Computed values

Q: What does r2SCAN meta-GGA give for cubic Cu7Nb (#225) (at the lattice parameters of CrCu7)?
A: The average distance from each atom to its closest neighbor is 2.567 Å and the mean distance between the niobium site and the 12 closest atoms is 2.567 Å.

Task: estimate the r2SCAN meta-GGA result for rhombohedral Ga2Au2LuMg2 (#166) (at the lattice parameters of Mg2ScAu2Ga2).
Answer: average distance from each atom to its closest neighbor 2.684 Å and mean distance between the lutetium site and the 14 closest atoms 3.046 Å

Task: estimate the HSE06 hybrid DFT result for monoclinic GaAsAl4N2P4 (#8) (at the lattice parameters of InGaAl4N2P4).
Answer: average distance from each atom to its closest neighbor 2.051 Å and mean distance between the arsenic site and the 4 closest atoms 2.404 Å

Q: What does DFT (PBEsol) give for tetragonal Al5Ni2RuCo2 (#99) (under uniaxial strain of -4.5% in the [001] direction, other dimensions fixed)?
A: The average distance from each atom to its closest neighbor is 2.445 Å, the minimum first-shell distance around Ru is 2.480 Å and the largest Ru–ligand distance in the first coordination shell is 2.497 Å.

Q: What does r2SCAN meta-GGA give for orthorhombic SnGe5Pb2 (#25) (under uniaxial strain of -2.25% in the [001] direction, other dimensions fixed)?
A: The average distance from each atom to its closest neighbor is 2.557 Å, the minimum first-shell distance around Pb is 2.684 Å and the largest Pb–ligand distance in the first coordination shell is 2.836 Å.

Task: estimate the r2SCAN meta-GGA result for Sc2Ga4AlInO12 (C2) (+2% uniaxial strain along [100], other dimensions held).
Answer: average distance from each atom to its closest neighbor 1.891 Å, minimum first-shell distance around Ga 1.830 Å and largest Ga–ligand distance in the first coordination shell 1.903 Å

Task: estimate the DFT (PBEsol) result for orthorhombic CoTa3 (#63) (at the lattice parameters of Ta3Rh).
Answer: average distance from each atom to its closest neighbor 2.751 Å and mean distance between the cobalt site and the 14 closest atoms 2.961 Å

Task: estimate the r2SCAN meta-GGA result for monoclinic Ti3Cr2O8 (#12) (at the lattice parameters of Cu2Ti3O8).
Answer: average distance from each atom to its closest neighbor 1.955 Å and mean distance between the chromium site and the 5 closest atoms 2.031 Å

Q: What does HSE06 hybrid DFT give for orthorhombic GaAlS2Te (#25) (+4.5% shear, axes [100] and [001])?
A: The average distance from each atom to its closest neighbor is 2.343 Å, the minimum first-shell distance around Al is 2.265 Å and the largest Al–ligand distance in the first coordination shell is 2.564 Å.

Task: estimate the HSE06 hybrid DFT result for monoclinic YLa7O12 (#6) ((001) in-plane biaxial strain of +1.6%, no out-of-plane cell relaxation).
Answer: average distance from each atom to its closest neighbor 2.387 Å, minimum first-shell distance around La 2.341 Å and largest La–ligand distance in the first coordination shell 2.814 Å

Q: What does r2SCAN meta-GGA give for tetragonal Ga2CS (#122) (remark: doubtful)?
A: The average distance from each atom to its closest neighbor is 2.087 Å, the length of lattice vector c is 9.823 Å and the mean distance between the gallium site and the 2 closest atoms is 1.979 Å.

Task: estimate the r2SCAN+D3(BJ) result for trigonal NbHf2S3Te3 (#156) ((0001) in-plane biaxial strain of -3%, no out-of-plane cell relaxation).
Answer: average distance from each atom to its closest neighbor 2.645 Å, minimum first-shell distance around Nb 2.483 Å and largest Nb–ligand distance in the first coordination shell 2.483 Å